Simulation summary

Compound & Symmetry & Case & Method & Remark & Result \\
\hline
4H-silicon carbide & - & complex formed by an interstitial F atom and B replacing C (F(i)–B(C)) & r²SCAN & - & pair binding energy (energy released on pairing) for B(C)^{•} + F(i)^{•} → (B(C)–F(i))^{••} 1.85 eV; pair binding energy (energy released on pairing) for B(C)^{×} + F(i)^{•} → (B(C)–F(i))^{•} 1.86 eV; pair binding energy (energy released on pairing) for B(C)′ + F(i)^{•} → (B(C)–F(i))^{×} 1.98 eV; pair binding energy (energy released on pairing) for B(C)′ + F(i)′ → (B(C)–F(i))′′ -0.50 eV \\
AuAgO2 & P2_1/c, No. 14 & interstitial H atom (H(i)) & r²SCAN with HSE06 band edges & - & ε(+/0) − E_v 1.73 eV; E_c − ε(+/0) 0.08 eV \\
ZnAgLaAs2 & P3m1, No. 156 & (11-20)-oriented surface, top layer ZnAgLaAs2, then ZnAgLaAs2 & r²SCAN & - & change in distance of the outermost Zn atoms from the slab midplane on relaxation -0.58 angstrom; change in distance of the outermost Ag atoms from the slab midplane on relaxation -0.09 angstrom; change in distance of the outermost La atoms from the slab midplane on relaxation -0.13 angstrom \\
Al7BN8 & Cm, No. 8 & N-site vacancy (VN), 2a position with (x, y, z) = (0.42, 0, 0.67) & HSE06 & - & PL band width W(300 K) for electron capture by the +2 state 0.69 eV \\
Sr6CaZrB6O18 & R-3, No. 148 & Li replacing Ca (LiCa), Δμ at the growth limit of lowest defect ΔH_f & r²SCAN with HSE06 band edges & further charges may be stable & defect formation energy of the +2 charge state for E_F at the valence band edge 1.96 eV; defect formation energy of the +1 charge state for E_F at the valence band edge 1.72 eV; defect formation energy of the 0 charge state for E_F at the valence band edge 2.70 eV; defect formation energy of the -1 charge state for E_F at the valence band edge 3.52 eV \\
Ni(O2)2F2 & Pca21 & (110) surface, ending in O over O and O, from the bulk band edges & HSE06 & - & ionization potential (IP) 8.25 eV \\
Hg3Te2Br2 & I213 & (100) surface, ending in half a plane of Br over half a plane of Hg, half a plane of Br and Hg, from the bulk band edges & r²SCAN+rVV10 & - & EA 4.76 eV \\
c-silicon & - & complex formed by the vacancy and a substitutional Sn impurity (VSi–SnSi) & HSE06 & - & pair binding energy (energy released on pairing) for Sn(Si)^{×} + V(Si)^{•} → (Sn(Si)–V(Si))^{•} 1.32 eV; pair binding energy (energy released on pairing) for Sn(Si)^{×} + V(Si)^{×} → (Sn(Si)–V(Si))^{×} 1.24 eV; pair binding energy (energy released on pairing) for Sn(Si)^{×} + V(Si)′ → (Sn(Si)–V(Si))′ 1.27 eV \\
C15H15NO8 & P-1 & Cl on O's site, site 2i at 0.24 0.18 0.46 & r²SCAN+rVV10 with HSE06 band edges & - & unpaired-spin count for q = +1 0.00; unpaired-spin count for q = 0 1; unpaired-spin count for q = -1 0.00 \\
alpha-TiY2O5 & - & Ti interstitial (Ti(i)) & r²SCAN with HSE06 band edges & further charges may be stable & ε(+/0) − E_v 4.78 eV; E_c − ε(+/0) 0.41 eV \\
wurtz-stannite MgCu2SiS4 & - & Al replacing Mg (AlMg), Δμ at the growth limit of lowest defect ΔH_f & r²SCAN with HSE06 band edges & - & defect formation energy of the +1 charge state for E_F at the valence band edge -0.17 eV; defect formation energy of the -1 charge state for E_F at the valence band edge 4.82 eV; defect formation energy of the -2 charge state for E_F at the valence band edge 7.86 eV; defect formation energy of the -3 charge state for E_F at the valence band edge 10.85 eV \\
GaAuI2Br2 & P1, No. 1 & - & r²SCAN+rVV10 & - & calculated band gap 2.60 eV \\
Heusler ScPd2In & Fm-3m & (111) surface, ending in half a plane of Pd over In & r²SCAN & - & work function φ 4.24 eV \\
CdCu2GeSe3S & Cm, No. 8 & Mg replacing Cu (MgCu), Δμ at the growth limit of lowest defect ΔH_f & r²SCAN with HSE06 band edges & - & energy of defect formation with the Fermi level at the gap centre 0.56 eV \\
ordered Ba0.5Ca0.5Te2 & P4/nbm, No. 125 & N replacing Te (NTe) & HSE06 & - & ε(0/-) − E_v 0.03 eV; E_c − ε(0/-) 0.82 eV \\
Ba3V0.5As1.5O8 & R-3m, No. 166 & random solid solution & r²SCAN & - & formation enthalpy -2.68 eV atom⁻¹ \\